Calculated properties

At the r2SCAN+rVV10 level, Ga5SbAs4 (I-4) shows a shear modulus of 45 GPa and a Young's modulus of 111 GPa.
According to PBEsol, HfGaTe (No. 129) has a shear modulus of 63 GPa and a Young's modulus of 157 GPa.
At the r2SCAN level, Ba6In2O9 (I4/m) shows a shear modulus of 29 GPa and a Young's modulus of 75 GPa.
According to r2SCAN, PtSr2O4 (No. 189) has a shear modulus of 54 GPa and a Young's modulus of 142 GPa.
According to r2SCAN+U, TiY3O6 (No. 206) has a shear modulus of 57 GPa and a Young's modulus of 153 GPa.
According to r2SCAN, Ti19N20 (No. 87) has a shear modulus of 196 GPa and a Young's modulus of 478 GPa.
At the PBEsol level, Ti6Sc13RbS32 (No. 10) shows a shear modulus of 14 GPa and a Young's modulus of 34 GPa.
According to r2SCAN, BaIrO4 (P-1) has a shear modulus of 23 GPa and a Young's modulus of 63 GPa.
According to r2SCAN, Ti2V3CrB2C4 (Amm2) has a shear modulus of 203 GPa and a Young's modulus of 483 GPa.
At the r2SCAN+rVV10 level, V2Ti3As3 (No. 193) shows a shear modulus of 33 GPa and a Young's modulus of 92 GPa.
According to r2SCAN, Co2HfSi2 (No. 129) has a shear modulus of 89 GPa and a Young's modulus of 234 GPa.
According to r2SCAN+rVV10, CuGaSiTe4 (I-4) has a shear modulus of 23 GPa and a Young's modulus of 58 GPa.
According to r2SCAN, CsLa8Zn4Si3AsO9 (P21/m) has a shear modulus of 44 GPa and a Young's modulus of 111 GPa.
At the r2SCAN level, In2Pd11Ti7 (No. 123) shows a shear modulus of 38 GPa and a Young's modulus of 105 GPa.
At the r2SCAN+rVV10 level, Ag2BaO2 (No. 141) shows a shear modulus of 23 GPa and a Young's modulus of 62 GPa.
At the r2SCAN+rVV10 level, Sn2ClF5 (No. 1) shows a shear modulus of 16 GPa and a Young's modulus of 39 GPa.
According to r2SCAN, VAlBeO4 (No. 62) has a shear modulus of 133 GPa and a Young's modulus of 334 GPa.
According to r2SCAN, nickel disilicide (NiSi2) (No. 225) has a shear modulus of 58.2 GPa and a Young's modulus of 156 GPa.
According to r2SCAN+rVV10, Tl3AgI4 (Pmmn) has a shear modulus of 6 GPa and a Young's modulus of 15 GPa.
According to r2SCAN, MnCuS2 (No. 33) has a shear modulus of 18 GPa and a Young's modulus of 50 GPa.
At the r2SCAN+rVV10 level, K9Hg5TlTe5 (I-4) shows a shear modulus of 11 GPa and a Young's modulus of 27 GPa.
According to r2SCAN, Cd2Pd2IrZr2 (No. 139) has a shear modulus of 32 GPa and a Young's modulus of 89 GPa.
According to r2SCAN, Hf4Ni15Sn (P4/mmm) has a shear modulus of 100 GPa and a Young's modulus of 255 GPa.
At the r2SCAN level, Ta2Zn2KF15 (No. 167) shows a shear modulus of 10 GPa and a Young's modulus of 26 GPa.
At the r2SCAN level, YbIrIn (Pnma) shows a shear modulus of 34 GPa and a Young's modulus of 92 GPa.
At the r2SCAN level, TiLaKO4 (No. 129) shows a shear modulus of 49 GPa and a Young's modulus of 127 GPa.
According to r2SCAN+U+rVV10, MoTaHfO6 (No. 14) has a shear modulus of 81 GPa and a Young's modulus of 216 GPa.
At the r2SCAN level, Ba5Ru6O24 (P-1) shows a shear modulus of 12 GPa and a Young's modulus of 33 GPa.
According to r2SCAN, Al6MgSiP8 (No. 6) has a shear modulus of 46 GPa and a Young's modulus of 118 GPa.
At the r2SCAN+rVV10 level, Sc2CsAsSe2 (No. 194) shows a shear modulus of 35 GPa and a Young's modulus of 88 GPa.
According to r2SCAN, Ni20Mo3B6 (No. 12) has a shear modulus of 86 GPa and a Young's modulus of 232 GPa.
At the r2SCAN level, Pb2PoO6 (No. 162) shows a shear modulus of 59 GPa and a Young's modulus of 157 GPa.